compound  symmetry  functional  mean separation ⟨d⟩ between tellurium and its 20 closest neighbors [Å]  mean separation ⟨d⟩ between selenium and its 20 closest neighbors [Å]
monoclinic Sr8Te3SeH8  #12  HSE  3.753  3.738